Calculations on KSc6Zr2N9 in P-3m1 (species: Fe Ti) with r2SCAN meta-GGA yield an energy released on reaction with solid Fe of 0 eV per Fe atom, a weight gain in the first step of iron uptake of 0.0 %, an energy given off on taking up solid Ti of 3.13 eV per Ti atom and a weight gain in the first step of titanium uptake of 7.0 %.